First-principles data

amorphous Ga-Zn-O with Ga:Zn = 2:1, O vacancy holding one H (charge 0; as H on metal; the missing O was bonded to 2 Ga and 1 Zn; nearest metals Ga at 1.8 Å, Ga at 2.0 Å, Zn at 2.4 Å, Ga at 3.6 Å and Ga at 3.6 Å)
functional: HSE06 on r2SCAN geometries
remark: not checked against measurements; a learned potential made the glass; it may ionize in a larger cell; this form is never the stable one in HSE06
overall ESR hyperfine broadening from In, Ga and H nuclei (standard deviation σ): 169.3 mT
rms width of the whole ESR spectrum from In, Ga and H hyperfine coupling with the dominant nucleus omitted: 28.1 mT
normalized participation ratio of the spin density (~170-atom cell): 0.022